Calculated properties

At the WC level, CrAs (I41md) shows a total magnetic moment per atom of 1.49 Bohr magnetons per atom. In the lab, CrAs (zincblende, F-43m) shows a saturation moment per atom of 1.5 μB (film, 300 K, epitaxial on GaAs(001), field in plane, SQUID magnetometry).

According to r2SCAN+rVV10, CuFeBr₂I₂ (No. 5) has a total magnetic moment per atom of 0.00 Bohr magnetons per atom.

According to M06-SX, Ba3Fe2PbO9 (P-3m1) (remark: not the ground state) has a total magnetic moment per atom of 0.53 Bohr magnetons per atom.

At the OFR2 level, MnCoSi (manganese cobalt silicide) (No. 189) shows a total magnetic moment per atom of 1.19 Bohr magnetons per atom.

According to GGA-PBEsol, ScTi₄Al₅ intermetallic (No. 123) has a total magnetic moment per atom of 0.03 Bohr magnetons per atom.

According to GGA-PBEsol, PuNTe (No. 129) has a total magnetic moment per atom of 1.16 Bohr magnetons per atom.

According to LDA, CrPt₄ intermetallic (No. 2) has a total magnetic moment per atom of 0.00 Bohr magnetons per atom.

According to GGA-PBEsol, Ag₂CrSe₂F (No. 59) (spins ferromagnetic) has a total magnetic moment per atom of 0.50 Bohr magnetons per atom.

At the PBEsol+SOC level, CaMn₃SiGe₃O₁₂ (No. 148) (remark: not the ground state) shows a total magnetic moment per atom of 0.75 Bohr magnetons per atom.

According to r²SCAN, InRuO₃ (indium ruthenium oxide) (No. 62) (on the lattice of YRuO3) has a total magnetic moment per atom of 0.20 Bohr magnetons per atom.

According to r²SCAN, spinel Ni₂GeO₄ (at 7.5 GPa) has a total magnetic moment per atom of 0.57 Bohr magnetons per atom.

According to BLYP, LaIrSbO6 (P-31c) has a total magnetic moment per atom of 0.11 Bohr magnetons per atom.

At the MS1 level, Mo₃VO₈ (molybdenum vanadium oxide) (No. 25) (remark: doubtful) shows a total magnetic moment per atom of 0.05 Bohr magnetons per atom.

At the HSE level, ordered MnAl₁.₅Ga₁.₅ (No. 10) shows a total magnetic moment per atom of 0.77 Bohr magnetons per atom.

According to r²SCAN, Rb₃CrTe₄ (rubidium chromium telluride) (No. 217) has a total magnetic moment per atom of 0.12 Bohr magnetons per atom.

According to WC, Fe5Pd (P-3m1) has a total magnetic moment per atom of 2.25 Bohr magnetons per atom.

At the r²SCAN level, ordered MnS₀.₇₅Se₀.₂₅ (No. 156) (on the lattice of Cd4S3Se) shows a total magnetic moment per atom of 2.50 Bohr magnetons per atom.

At the BEEF-vdW level, NbRuCoAl (Pmmm) shows a total magnetic moment per atom of 0.23 Bohr magnetons per atom.

According to r²SCAN, UCo₂Si₂ (uranium cobalt silicide) (No. 69) has a total magnetic moment per atom of 0.27 Bohr magnetons per atom.

According to HSE, BiY₂FeO₆ (bismuth yttrium iron oxide) (No. 146) (remark: not the ground state) has a total magnetic moment per atom of 0.50 Bohr magnetons per atom.

At the r2SCAN-L level, Ni₅AuIn₂ intermetallic (No. 139) (on the lattice of CoNi5In2) shows a total magnetic moment per atom of 0.08 Bohr magnetons per atom.

At the r²SCAN level, CoNi₂Pd intermetallic (No. 123) shows a total magnetic moment per atom of 0.91 Bohr magnetons per atom.

At the SCAN+rVV10 level, Co₅Ni₃ intermetallic (No. 65) (+2.25% uniaxial strain along [100], other dimensions held) shows a total magnetic moment per atom of 1.41 Bohr magnetons per atom.

At the GGA-PBEsol level, Co6In2SnSb (P-6m2) shows a total magnetic moment per atom of 0.51 Bohr magnetons per atom.